single W atom adsorbed at the B step edge (triangular microfacet) of Rh(111); transition-state theory on r²SCAN+rVV10 with PBEsol's prefactor (remark: this method missed its lab check on barriers; the adatom is metastable, as it's lower once it enters or rearranges the surface; the slab's magnetism may be an artefact); rate per path of hopping on the terrace (25 °C): 59000 s⁻¹; rate per path of hopping on the terrace (100 °C): 2e+06 s⁻¹; rate per path of hopping on the terrace (250 °C): 1.2e+08 s⁻¹; rate per path of hopping on the terrace (400 °C): 1.1e+09 s⁻¹
a single Ru adatom at a B step (with a triangular microfacet), with Si in every third site of its edge, of Ru(0001); transition-state theory on r²SCAN+rVV10 with PBEsol's prefactor (remark: this method missed its lab check on barriers; functionals disagree on its spin; the slab's magnetism may be an artefact; the added element's arrangement is assumed); rate per path of hopping on the terrace (25 °C): 52 s⁻¹; rate per path of hopping on the terrace (100 °C): 7800 s⁻¹; rate per path of hopping on the terrace (250 °C): 2.4e+06 s⁻¹; rate per path of hopping on the terrace (400 °C): 5.6e+07 s⁻¹
single Cu adatom at a type-A step edge (square microfacet) of Ir(111); transition-state theory on RPBE with r²SCAN+rVV10's prefactor (remark: the same calculation in r2SCAN+rVV10 missed its lab check on barriers; only a scale, as the barrier is under 3 kT); rate per path of hopping on the terrace (400 °C): 2e+11 s⁻¹